Calculated properties

MnP-type PdGe (Pnma), (010) surface plane, slab thickness = 5.3 Å by DFT (PBE) -> density of states within about 0.4 eV of the Fermi level 0.441 states/eV per atom
orthorhombic Mg3Cu5 (C222) by DFT (PBEsol) -> density of states within about 0.4 eV of the Fermi level 0.295 states/eV per atom